rev-vdW-DF2//r²SCAN+rVV10 gives Sn(tBu)(NMe2)3 adsorbed on α-cristobalite SiO2(101) with 4.9 single silanols per nm² (adsorbed without dissociation, 0.61/nm²) (remark: the same calculation in r2SCAN+rVV10 missed its lab check) an adsorption energy E_ads (negative = exothermic) of -1.24 eV.

PBE0-D3(BJ) predicts that gaseous Zr(CF3)Cl3 has a total dipole moment of 1.82 D, a HOMO eigenvalue of -8.95 eV, a calculated HOMO–LUMO gap of 5.84 eV, a ZPVE of 43.2 kJ mol⁻¹, a S°_298 of 438 J/(mol K) and a harmonic wavenumber of the strongest infrared band of 1086 cm-1.

HSE06 gives a Ni_i center in zinc-blende gallium antimonide a nearest-neighbour Ni–Ga distance, charge state +1 of 2.57 Å and a nearest-neighbour Ni–Ga distance, charge state 0 of 2.49 Å.

ωB97M-V//ωB97X-D3(BJ) gives OH⁻ formation from gaseous PO(OH) by electron-induced ion-pair dissociation, leaving PO⁺ (remark: not checked against measurements) a thermochemical threshold at 0 K of 11.40 eV.